compound & symmetry & theory & result \\
\hline
Sr$_2$CdO$_2$Br$_2$ & C2/m, #12 & hybrid DFT (HSE06) & calculated energy gap 4.46 eV \\
Au$_2$In$_3$Ga & P$\bar{4}$m2, #115 & DFT (r2SCAN) & unscreened Drude plasma energy 7.18 eV; lowest bulk plasmon energy 10.55 eV; negative of the ratio of the real to the imaginary part of the permittivity at 633 nm 0.32; solar-weighted absorptance of an optically thick sample 24 %; T$_{vis}$ of a 10 nm film 13 %; hyperbolic window width 0.00 eV \\